compound, case, theory, shortest distance from the molecule's C to the surface's Mo [Å], maximum C–C bond extension Δr/r0 in the molecule on adsorption [%], adsorbate net charge from Bader analysis [e]
clean (110) facet of Mo, "1-hexyne adsorbed, slab cell with a surface area of 1.12 nm²", r2SCAN+rVV10, 2.14, 18, -1.24